Simulation summary

[GAM] BiSe2 (P-1, triclinic), at 1 GPa: computed band gap = 0.39 eV
[HSE06] Ba2PbBr3I3 (P-6): computed band gap = 3.86 eV
[r²SCAN] PbSeTeZn (P3m1, trigonal), in the unit cell of PbCdSeTe: computed band gap = 1.07 eV
[GW (G₀W₀@PBEsol)] AlB2 (P6/mmm, hexagonal), -2% axial strain in the [1-100] direction: computed band gap = 0.00 eV